Simulation summary

brannerite-type V$_{2}$ZnO$_{6}$ was studied in r2SCAN+rVV10, where its density equals 4.51 g/cm³, its energy above competing phases equals -16 meV/atom and its cohesive energy equals 5.55 eV/atom. Experimentally, V2ZnO6 (C2) has a density of 4.38 g/cm³ (single crystal, X-ray density).
Within r2SCAN, Ba4SiB9N9F12 [P3] is found to have a density of 3.78 g/cm³, an energy above competing phases of 85 meV/atom and a cohesive energy of 6.07 eV/atom.
Within r2SCAN, Al5Zr19N24 [P3m1] is found to have a density of 6.47 g/cm³, a cohesive energy of 6.85 eV/atom and a states at Fermi level of 0.26 per eV per atom.
β-NbON was studied in r2SCAN, where its density equals 6.35 g/cm³, its energy above competing phases equals -68 meV/atom and its cohesive energy equals 6.68 eV/atom.
Within r2SCAN+D4, GeCl$_{3}$ [R-3, no. 148] is found to have a density of 2.44 g/cm³.
Fe$_{2}$CsAs$_{2}$ [I4/mmm, no. 139] was studied in PBEsol, where its density equals 6.27 g/cm³ and its states at Fermi level equals 0.51 per eV per atom.
Within r2SCAN, LaSBr [P2$_{1}$/c, no. 14] is found to have a density of 4.61 g/cm³, an energy above competing phases of -15 meV/atom and a cohesive energy of 5.19 eV/atom. In the lab, LaSBr (CeSI type, orthorhombic, Pbca) shows a density of 4.72 g/cm³ (X-ray density).
ScLiO$_{2}$ [I4$_{1}$/amd, no. 141] was studied in r2SCAN, where its density equals 3.44 g/cm³, its energy above competing phases equals -68 meV/atom and its cohesive energy equals 6.06 eV/atom.